| Formula | Theory | Remark | Static dielectric constant |
|---|---|---|---|
| amorphous Si41H38N21 at 2.170 g/cm³ | r2SCAN meta-GGA | a learned potential made the glass | 8.678 |
| melt-quenched amorphous Se68S25Ge7 | r2SCAN meta-GGA | a learned potential made the glass | 6.939 |
| melt-quenched amorphous Y2O3-Sc2O3-La2O3-ZrO2 (25.4 mol% Sc2O3, 24.6 mol% ZrO2 and 14.9 mol% La2O3, balance Y2O3) | r2SCAN meta-GGA | a learned potential made the glass | 21.019 |
| melt-quenched amorphous Al2O3-doped HfO2 (11.7 mol% Al2O3) | r2SCAN meta-GGA | a learned potential made the glass | 16.111 |
| melt-quenched amorphous Hf0.86Zr0.14O2 | r2SCAN meta-GGA | a learned potential made the glass | 19.795 |
| melt-quenched amorphous Y2O3-doped ZrO2 (9.9 mol% Y2O3) | r2SCAN meta-GGA | a learned potential made the glass | 24.134 |
| amorphous Ge31S36Se33 | r2SCAN meta-GGA | a learned potential made the glass | 6.703 |
| melt-quenched amorphous Al2O3-La2O3-BaO (29.1 mol% La2O3 and 29.1 mol% BaO, balance Al2O3) | r2SCAN meta-GGA | a learned potential made the glass | 15.136 |
| melt-quenched amorphous Si0.52Mg0.31B0.17O1.11N0.33 | r2SCAN meta-GGA | a learned potential made the glass | 6.400 |
| melt-quenched amorphous SiO2-Al2O3-GeO2-ZrO2 (17.5 mol% GeO2, 12 mol% ZrO2 and 9.3 mol% Al2O3, balance SiO2) | r2SCAN meta-GGA | a learned potential made the glass | 6.492 |
| melt-quenched amorphous Ta2O5-GeO2-ZrO2 (40.8 mol% Ta2O5 and 16.9 mol% ZrO2, balance GeO2) | r2SCAN meta-GGA | a learned potential made the glass | 13.671 |
| amorphous Zr60Ta40 oxide | r2SCAN meta-GGA | a learned potential made the glass | 22.316 |
| melt-quenched amorphous Te45Ge40Se15 | r2SCAN meta-GGA | a learned potential made the glass | 21.611 |
| melt-quenched amorphous Te60Ge25Sb15 | r2SCAN meta-GGA | a learned potential made the glass | 34.499 |
| melt-quenched amorphous SnO2-SiO2 (27 mol% SiO2, balance SnO2) | r2SCAN meta-GGA | a learned potential made the glass | 11.246 |
| melt-quenched amorphous Al0.5Hf0.5O1.41N0.23 | r2SCAN meta-GGA | a learned potential made the glass | 14.849 |
| melt-quenched amorphous Al0.63Si0.37O1.18N0.33 | r2SCAN meta-GGA | a learned potential made the glass | 7.218 |
| melt-quenched amorphous Si0.56Al0.35Zr0.09O1.03N0.53 | r2SCAN meta-GGA | a learned potential made the glass | 8.220 |
| melt-quenched amorphous La2O3-doped SiO2 (4.7 mol% La2O3) | r2SCAN meta-GGA | a learned potential made the glass | 5.351 |
| amorphous Si70La13Zr10P7 oxide | r2SCAN meta-GGA | a learned potential made the glass | 6.941 |
| amorphous Ga61Si24In8Zn7 oxide | r2SCAN meta-GGA | a learned potential made the glass | 9.011 |
| melt-quenched amorphous Hf0.45Zr0.23Si0.18Al0.14O1.33N0.4 | r2SCAN meta-GGA | a learned potential made the glass | 18.262 |
| melt-quenched amorphous Al2O3-SrO (43.9 mol% Al2O3, balance SrO) | r2SCAN meta-GGA | a learned potential made the glass | 10.258 |
| melt-quenched amorphous Si0.66La0.34O1.2N0.42 | r2SCAN meta-GGA | a learned potential made the glass | 12.125 |